[binary-encounter-Bethe (BEB) theory on Hartree-Fock orbitals with an ωB97M-V threshold] gaseous As(SH), name: (sulfanyl)arsenic (remark: not checked against measurements): maximum total electron-impact ionization cross section = 8.20 Å², electron energy at which the ionization cross section peaks = 56 eV
[binary-encounter-Bethe (BEB) theory on Hartree-Fock orbitals with an ωB97M-V threshold] gaseous Ti(SiH3)Cl3, name: trichloro(silyl)titanium (remark: not checked against measurements; Hartree-Fock's electronic state may differ from DFT's): maximum total electron-impact ionization cross section = 16.1 Å², electron energy at which the ionization cross section peaks = 70 eV
[binary-encounter-Bethe (BEB) theory on Hartree-Fock orbitals with an ωB97M-V threshold] gaseous Mo(CO)(NH3), name: ammine(carbonyl)molybdenum (remark: not checked against measurements; Hartree-Fock's electronic state may differ from DFT's): maximum total electron-impact ionization cross section = 12.5 Å², electron energy at which the ionization cross section peaks = 72 eV
[binary-encounter-Bethe (BEB) theory on Hartree-Fock orbitals with an ωB97M-V threshold] gaseous Ga(GeH3)Cl2, name: dichloro(germyl)gallium (remark: not checked against measurements): maximum total electron-impact ionization cross section = 13.1 Å², electron energy at which the ionization cross section peaks = 68 eV
[binary-encounter-Bethe (BEB) theory on Hartree-Fock orbitals with an ωB97M-V threshold] gaseous SnEt3Cl, name: chlorotriethyltin (remark: not checked against measurements): maximum total electron-impact ionization cross section = 23.7 Å², electron energy at which the ionization cross section peaks = 70 eV
[binary-encounter-Bethe (BEB) theory on Hartree-Fock orbitals with an ωB97M-V threshold] gaseous Cu(CO)2, name: dicarbonylcopper (remark: not checked against measurements; Hartree-Fock's electronic state may differ from DFT's): maximum total electron-impact ionization cross section = 8.20 Å², electron energy at which the ionization cross section peaks = 100 eV
[binary-encounter-Bethe (BEB) theory on Hartree-Fock orbitals with an ωB97M-V threshold] gaseous Si(nPr)(OMe)2, name: dimethoxo(propyl)silicon (remark: not checked against measurements): maximum total electron-impact ionization cross section = 19.3 Å², electron energy at which the ionization cross section peaks = 78 eV
[binary-encounter-Bethe (BEB) theory on Hartree-Fock orbitals with an ωB97M-V threshold] gaseous IrCp(CO)(N2), name: carbonyl(cyclopentadienyl)(dinitrogen)iridium (remark: not checked against measurements; Hartree-Fock's electronic state may differ from DFT's): maximum total electron-impact ionization cross section = 21.4 Å², electron energy at which the ionization cross section peaks = 80 eV
[binary-encounter-Bethe (BEB) theory on Hartree-Fock orbitals with an ωB97M-V threshold] gaseous La(SH), name: (sulfanyl)lanthanum (remark: not checked against measurements; its ionization threshold is unsure; Hartree-Fock's electronic state may differ from DFT's; spin-contaminated): maximum total electron-impact ionization cross section = 12.6 Å², electron energy at which the ionization cross section peaks = 46 eV
[binary-encounter-Bethe (BEB) theory on Hartree-Fock orbitals with an ωB97M-V threshold] gaseous IrBr(CO), name: bromo(carbonyl)iridium (remark: not checked against measurements; Hartree-Fock's electronic state may differ from DFT's): maximum total electron-impact ionization cross section = 12.0 Å², electron energy at which the ionization cross section peaks = 74 eV
[binary-encounter-Bethe (BEB) theory on Hartree-Fock orbitals with an ωB97M-V threshold] gaseous PbOCl, name: chlorooxolead (remark: not checked against measurements; too low, as an outer core shell is left out): maximum total electron-impact ionization cross section = 8.18 Å², electron energy at which the ionization cross section peaks = 70 eV
[binary-encounter-Bethe (BEB) theory on Hartree-Fock orbitals with an ωB97M-V threshold] gaseous Mo(NtBu)H, name: (tert-butylimido)hydridomolybdenum (remark: not checked against measurements; Hartree-Fock's electronic state may differ from DFT's): maximum total electron-impact ionization cross section = 17.8 Å², electron energy at which the ionization cross section peaks = 74 eV
[binary-encounter-Bethe (BEB) theory on Hartree-Fock orbitals with an ωB97M-V threshold] gaseous Si(iPr)4, name: tetraisopropylsilane (remark: not checked against measurements): maximum total electron-impact ionization cross section = 36.1 Å², electron energy at which the ionization cross section peaks = 73 eV
[binary-encounter-Bethe (BEB) theory on Hartree-Fock orbitals with an ωB97M-V threshold] gaseous SnClBr2, name: dibromochlorotin (remark: not checked against measurements): maximum total electron-impact ionization cross section = 14.2 Å², electron energy at which the ionization cross section peaks = 62 eV
[binary-encounter-Bethe (BEB) theory on Hartree-Fock orbitals with an ωB97M-V threshold] gaseous Zr(SMe)4, name: tetrakis(methanethiolato)zirconium (remark: not checked against measurements; Hartree-Fock's electronic state may differ from DFT's): maximum total electron-impact ionization cross section = 30.3 Å², electron energy at which the ionization cross section peaks = 66 eV
[binary-encounter-Bethe (BEB) theory on Hartree-Fock orbitals with an ωB97M-V threshold] gaseous Ge(OH), name: hydroxogermanium (remark: not checked against measurements): maximum total electron-impact ionization cross section = 5.60 Å², electron energy at which the ionization cross section peaks = 63 eV
[binary-encounter-Bethe (BEB) theory on Hartree-Fock orbitals with an ωB97M-V threshold] gaseous AsH2(OH), name: hydroxyarsine (remark: not checked against measurements): maximum total electron-impact ionization cross section = 6.09 Å², electron energy at which the ionization cross section peaks = 72 eV
[binary-encounter-Bethe (BEB) theory on Hartree-Fock orbitals with an ωB97M-V threshold] gaseous COBr2, name: carbonyl bromide (remark: not checked against measurements): maximum total electron-impact ionization cross section = 9.88 Å², electron energy at which the ionization cross section peaks = 73 eV
[binary-encounter-Bethe (BEB) theory on Hartree-Fock orbitals with an ωB97M-V threshold] gaseous AlH(OtBu), name: (tert-butoxo)hydridoaluminium (remark: not checked against measurements): maximum total electron-impact ionization cross section = 15.3 Å², electron energy at which the ionization cross section peaks = 73 eV
[binary-encounter-Bethe (BEB) theory on Hartree-Fock orbitals with an ωB97M-V threshold] gaseous SeBr4, name: selenium tetrabromide (remark: not checked against measurements): maximum total electron-impact ionization cross section = 19.2 Å², electron energy at which the ionization cross section peaks = 62 eV
[binary-encounter-Bethe (BEB) theory on Hartree-Fock orbitals with an ωB97M-V threshold] gaseous ZrO, name: zirconium monoxide (remark: not checked against measurements; its ionization threshold is unsure; Hartree-Fock's electronic state may differ from DFT's; a ground state's spin is unsure; spin-contaminated): maximum total electron-impact ionization cross section = 7.35 Å², electron energy at which the ionization cross section peaks = 59 eV
[binary-encounter-Bethe (BEB) theory on Hartree-Fock orbitals with an ωB97M-V threshold] gaseous HfCpCl3, name: trichloro(cyclopentadienyl)hafnium (remark: not checked against measurements; Hartree-Fock's electronic state may differ from DFT's): maximum total electron-impact ionization cross section = 22.6 Å², electron energy at which the ionization cross section peaks = 74 eV
[binary-encounter-Bethe (BEB) theory on Hartree-Fock orbitals with an ωB97M-V threshold] gaseous SiMe(NEt2), name: (diethylamido)(methyl)silicon (remark: not checked against measurements): maximum total electron-impact ionization cross section = 19.2 Å², electron energy at which the ionization cross section peaks = 71 eV
[binary-encounter-Bethe (BEB) theory on Hartree-Fock orbitals with an ωB97M-V threshold] gaseous SiEt(NMe2)2, name: bis(dimethylamido)(ethyl)silicon (remark: not checked against measurements): maximum total electron-impact ionization cross section = 24.2 Å², electron energy at which the ionization cross section peaks = 74 eV
[binary-encounter-Bethe (BEB) theory on Hartree-Fock orbitals with an ωB97M-V threshold] gaseous SnCl4(NMe3), name: tetrachloro(trimethylamine)tin (remark: not checked against measurements): maximum total electron-impact ionization cross section = 25.2 Å², electron energy at which the ionization cross section peaks = 72 eV
[binary-encounter-Bethe (BEB) theory on Hartree-Fock orbitals with an ωB97M-V threshold] gaseous TaH2F, name: fluorodihydridotantalum (remark: not checked against measurements; Hartree-Fock's electronic state may differ from DFT's): maximum total electron-impact ionization cross section = 6.95 Å², electron energy at which the ionization cross section peaks = 71 eV
[binary-encounter-Bethe (BEB) theory on Hartree-Fock orbitals with an ωB97M-V threshold] gaseous HfCp2H2, name: bis(cyclopentadienyl)dihydridohafnium (remark: not checked against measurements; Hartree-Fock's electronic state may differ from DFT's): maximum total electron-impact ionization cross section = 26.3 Å², electron energy at which the ionization cross section peaks = 72 eV
[binary-encounter-Bethe (BEB) theory on Hartree-Fock orbitals with an ωB97M-V threshold] gaseous GeF(OH)3, name: fluorotrihydroxygermane (remark: not checked against measurements): maximum total electron-impact ionization cross section = 8.30 Å², electron energy at which the ionization cross section peaks = 101 eV
[binary-encounter-Bethe (BEB) theory on Hartree-Fock orbitals with an ωB97M-V threshold] gaseous PbI3, name: lead triiodide (remark: not checked against measurements; too low, as an outer core shell is left out): maximum total electron-impact ionization cross section = 19.5 Å², electron energy at which the ionization cross section peaks = 52 eV
[binary-encounter-Bethe (BEB) theory on Hartree-Fock orbitals with an ωB97M-V threshold] gaseous SnHBr, name: bromohydridotin (remark: not checked against measurements): maximum total electron-impact ionization cross section = 9.13 Å², electron energy at which the ionization cross section peaks = 54 eV
[binary-encounter-Bethe (BEB) theory on Hartree-Fock orbitals with an ωB97M-V threshold] gaseous BiI2, name: bismuth diiodide (remark: not checked against measurements): maximum total electron-impact ionization cross section = 15.6 Å², electron energy at which the ionization cross section peaks = 51 eV
[binary-encounter-Bethe (BEB) theory on Hartree-Fock orbitals with an ωB97M-V threshold] gaseous Ir(iPr-amd)(CO)2, name: dicarbonyl(N,N'-diisopropylacetamidinato)iridium (remark: not checked against measurements; Hartree-Fock's electronic state may differ from DFT's): maximum total electron-impact ionization cross section = 34.3 Å², electron energy at which the ionization cross section peaks = 80 eV